Within PBEsol, the polar Pca2₁ phase of Hf0.5Zr0.5O2 with 9.38 cat.% Al and 9.38 cat.% V (fully relaxed, one Hf13Zr13Al3V3O64 special quasirandom structure (SQS), single-domain, x_1 along the long axis and x_3 along P, with P referenced to fluorite) (remark: not checked against measurements; functionals disagree widely) is found to have a piezoelectric strain constant d33 of 1.3 pm/V and an effective piezoelectric coefficient d33,f of a clamped film along c of -1.18 pm/V.

Within r²SCAN, the polar Pca2₁ phase of Hf0.5Zr0.5O2 with 6.25 cat.% Sr and 6.25 cat.% W (fully relaxed, one Hf14Zr14Sr2W2O64 special quasirandom structure (SQS), single-domain, x_1 along the long axis and x_3 along P, with P referenced to fluorite) (remark: not checked against measurements) is found to have a piezoelectric strain constant d33 of -2.5 pm/V, a piezoelectric strain constant d31 of -9.2 pm/V, a piezoelectric strain constant d32 of -2.0 pm/V, a piezoelectric strain constant d15 of -5.7 pm/V, a piezoelectric strain constant d24 of 8.1 pm/V and an effective piezoelectric coefficient d33,f of a clamped film along c of -5.21 pm/V.

wz-ZnS with a cation-site Ca concentration of 33.3% (stress-free, Zn32Ca16S48 SQS supercell, one configuration, monodomain) was studied in PBEsol (remark: not checked against measurements; uncertain, as one strain is very soft), where its piezoelectric strain constant d33 equals 24.6 pm/V, its piezoelectric strain constant d31 equals -9.4 pm/V and its piezoelectric strain constant d15 equals -22.3 pm/V.

Within r2SCAN+rVV10, ZnO (wurtzite), Na content 8.33% and B content 8.33% of cation sites (stress-free, Zn40Na4B4O48 SQS supercell, one configuration, monodomain) (remark: this method missed its lab check) is found to have a piezoelectric strain constant d33 of 16.1 pm/V, a piezoelectric strain constant d31 of -7.2 pm/V, a piezoelectric strain constant d15 of -13.3 pm/V and an effective piezoelectric coefficient d33,f of a clamped film along c of 8.49 pm/V.

Within HSE06, wurtzite Zn0.67Mg0.33O with Be on 4.17% of the cation sites (stress-free, one quasi-random Zn30Mg16Be2O48 cell, single domain) (remark: the same calculation in r2SCAN+rVV10 missed its lab check) is found to have a piezoelectric strain constant d33 of 11.9 pm/V, a piezoelectric strain constant d31 of -5.4 pm/V, a piezoelectric strain constant d15 of -8.5 pm/V and an effective piezoelectric coefficient d33,f of a clamped film along c of 6.47 pm/V.

the polar Pca2₁ phase of HfO2 with 9.38 cat.% Ga and 9.38 cat.% V (fully relaxed, one Hf26Ga3V3O64 special quasirandom structure (SQS), single-domain, x_1 along the long axis and x_3 along P, with P referenced to fluorite) was studied in r²SCAN (remark: not checked against measurements; uncertain, as one strain is very soft; functionals disagree widely), where its piezoelectric strain constant d33 equals -23.2 pm/V.

polar orthorhombic (Pca21) Hf0.5Zr0.5O2 with N on 3.12% of the anion sites and F on 3.12% of the anion sites (fully relaxed, one Hf16Zr16O60N2F2 special quasirandom structure (SQS), single-domain, x_1 along the long axis and x_3 along P, with P referenced to fluorite) was studied in r2SCAN+rVV10 (remark: not checked against measurements), where its piezoelectric strain constant d33 equals -1.5 pm/V, its piezoelectric strain constant d31 equals -2.5 pm/V, its piezoelectric strain constant d32 equals -2.3 pm/V, its piezoelectric strain constant d15 equals -2.7 pm/V, its piezoelectric strain constant d24 equals 6.9 pm/V and its effective piezoelectric coefficient d33,f of a clamped film along c equals -3.00 pm/V.

polar orthorhombic (Pca21) HfO2 with La on 3.12% of the cation sites and P on 3.12% of the cation sites (stress-free, one quasi-random Hf30LaPO64 cell, single domain, axis 1 the long one and 3 along the polarization as counted from fluorite) was studied in r²SCAN (remark: not checked against measurements), where its piezoelectric strain constant d33 equals -1.0 pm/V, its piezoelectric strain constant d31 equals -5.2 pm/V, its piezoelectric strain constant d32 equals -1.8 pm/V, its piezoelectric strain constant d15 equals -3.2 pm/V, its piezoelectric strain constant d24 equals 7.1 pm/V and its effective piezoelectric coefficient d33,f of a clamped film along c equals -3.19 pm/V.

Within PBEsol, polar Pca2₁ HfO2 with anion-site C at 3.12% and charge-compensating O vacancies at 3.12% of the O sites (fully relaxed Hf32C2O60 supercell, single-domain, x_1 along the long axis and x_3 along P, with P referenced to fluorite) (remark: not checked against measurements) is found to have a piezoelectric strain constant d33 of -2.1 pm/V, a piezoelectric strain constant d31 of -2.0 pm/V, a piezoelectric strain constant d32 of -1.5 pm/V, a piezoelectric strain constant d15 of -0.1 pm/V, a piezoelectric strain constant d24 of 8.8 pm/V and an effective piezoelectric coefficient d33,f of a clamped film along c of -3.28 pm/V.